Calculated properties

formula  case  theory  remark  log10 of the ZPE-corrected reverse rate constant in s⁻¹ at 125 °C  log10 of the ZPE-corrected reverse rate constant in s⁻¹ at 400 °C
structural model 2 of the Si(001)/SiO$_{2}$ interface  Si dangling bond (backed by three Si, a model of the Pb1 centre) near the interface, 1.1 Å into the Si from interface 2, total charge 0, reaction: Si• + HF → Si-F + H  r²SCAN+rVV10 + transition-state theory with a kT/h prefactor  one path at one site in one model; the released atom ends up bonded, not free; an end point may not be fully relaxed; the products have a lower arrangement; not checked against measurements  -4.5  2.8
V_O near the a-Al$_{2}$O$_{3}$/a-SiO$_{2}$ interface  5.2 Å into the amorphous Al2O3 from interface 1, total charge 0, reaction: among the atoms of the O vacancy + H2, a step that breaks Al-O, Al-H, Al-H, Al-O, Al-H and Al-O and forms Al-O, Al-O, Al-O and Al-H  HISS + transition-state theory with a kT/h prefactor  one path at one site in one model; a more direct path may be much lower; the products have a lower arrangement; the end differs between HSE06 and r2SCAN; not checked against measurements  8.0  10.2
V_O near the a-La$_{2}$O$_{3}$/a-SiO$_{2}$ interface  1.2 Å into the amorphous SiO2 from interface 1, total charge 0, reaction: Si-Si + H2O → Si-OH + H-Si  RPBE + transition-state theory with a kT/h prefactor  one path at one site in one model; a route with other bond changes is lower; not checked against measurements  -19.8  -6.2
a Si dangling bond (backed by three C) near the interface of nitrided SiO2 on the polar faces of 4H-SiC  0.7 Å into the 4H-SiC from interface 1, the Si face, (0001), of 4H-SiC against nitrided SiO2, total charge 0, reaction: Si-F + H2O → Si-OH + HF  r²SCAN + transition-state theory with a kT/h prefactor  one path at one site in one model; an end point may not be fully relaxed; not checked against measurements  -5.6  2.2
O vacancy near the amorphous SiO$_{2}$/β-Ga$_{2}$O$_{3}$($\bar{2}$01) interface  5.1 Å into the amorphous SiO2 from interface 1, total charge 0, reaction: Si-Si + H2 → Si-H + H-Si  HISS + transition-state theory with a kT/h prefactor  one path at one site in one model; not checked against measurements  -22.2  -7.6
a Ga dangling bond (backed by two Sb and one O) near the interface of Al2O3 on Ga-terminated GaSb(001)  0.2 Å into the GaSb from interface 1, the upper cation-terminated (001) face of GaSb against Al2O3, total charge 0, reaction: Ga• + H2O → Ga-OH + H  LC-ωPBE + transition-state theory with a kT/h prefactor  one path at one site in one model; the released atom ends up bonded, not free; more than one step, with one saddle converged; the products have a lower arrangement; not checked against measurements  0.1  5.6
Si dangling bond back-bonded to three O atoms near the interface of SiO$_{2}$ on Si$_{0.75}$Ge$_{0.25}$(001) strained to Si  3.6 Å into the amorphous SiO2 from interface 2, total charge 0, reaction: Si-H + NH3 → Si-NH2 + H2  RPBE + transition-state theory with a kT/h prefactor  one path at one site in one model; the products have a lower arrangement; not checked against measurements  -6.3  1.8
an O vacancy near the interface of HfO2/SiO2 on Si0.75Ge0.25(001) strained to Si  0.7 Å into the amorphous SiO2 from interface 1, the upper (001) face of Si0.75Ge0.25 against SiO2, total charge 0, reaction: Si-Si + HF → Si-F + H-Si  HSE06 + transition-state theory with a kT/h prefactor  one path at one site in one model; the products have a lower arrangement; not checked against measurements  -21.3  -7.1
dangling bond on an N atom bonded to two Si, near the Si$_{3}$N$_{4}$–Si(001) interface  1.6 Å into the amorphous Si3N4 from interface 2, total charge -1, reaction: N-H → bare N + H in a nearby bond  HSE06 + transition-state theory with a kT/h prefactor  one path at one site in one model; the bonds that change differ from those named; the products have a lower arrangement; not checked against measurements  9.3  11.0
O vacancy near the interface of amorphous SiO2 on rutile SnO2(101)  1.9 Å into the rutile SnO2 from interface 1, total charge 0, reaction: the O vacancy + H2 → 2 H on its cations  r²SCAN + transition-state theory with a kT/h prefactor  one path at one site in one model; the H2 is bound to the site; not checked against measurements  -5.8  2.1
oxygen vacancy near the Al$_{2}$O$_{3}$/Al$_{0.25}$Ga$_{0.75}$N(0001) interface  1.1 Å into the amorphous Al2O3 from interface 1, the Ga face, (0001), of Al0.25Ga0.75N against Al2O3, total charge +2, reaction: H in the O vacancy + H on a nearby anion → the vacancy + H2  HISS + transition-state theory with a kT/h prefactor  one path at one site in one model; not checked against measurements  10.1  11.5
Si3≡Si• dangling bond near the HfSiO$_{4}$/Si(001) interface  0.6 Å into the Si from interface 1, the upper (001) face of Si against HfSiO4, total charge +1, reaction: Si-H + H in a bond of the channel → bare Si + H2  r²SCAN + transition-state theory with a kT/h prefactor  one path at one site in one model; the H2 is bound to the site; the same calculation in HSE06 missed its lab check  7.9  10.2
unsaturated bond on a C atom bonded to three Si atoms, close to the interface of Al$_{2}$O$_{3}$ on 4H-SiC(0001)  0.9 Å into the 4H-SiC from interface 2, the C face, (000-1), of 4H-SiC against Al2O3, total charge +1, reaction: C-H → bare C + H in a nearby bond  r²SCAN + transition-state theory with a kT/h prefactor  one path at one site in one model; the bonds that change differ from those named; the same calculation in HSE06 missed its lab check  -16.2  -4.1
Si DB with N_2O backbonding near the Si$_{2}$N$_{2}$O/Si(001) interface  3.4 Å into the amorphous Si2N2O from interface 2, total charge 0, reaction: Si• + HF → Si-F + H  r²SCAN + transition-state theory with a kT/h prefactor  one path at one site in one model; the released atom ends up bonded, not free; an end point may not be fully relaxed; more than one step, with one saddle converged; not checked against measurements  -12.9  -2.1
SiO$_{2}$ on Si$_{0.5}$Ge$_{0.5}$(001) with the in-plane lattice parameter of the Si$_{0.5}$Ge$_{0.5}$ fixed to that of Si  Si dangling bond (backed by two Si and one Ge, a centre of the Pb family) near the interface, 0.9 Å into the Si0.5Ge0.5 from interface 1, total charge 0, reaction: Si-H → bare Si + H in a nearby bond  HSE06 + transition-state theory with a kT/h prefactor  one path at one site in one model; more than one step, with one saddle converged; the products have a lower arrangement; this method missed its lab check  6.1  9.1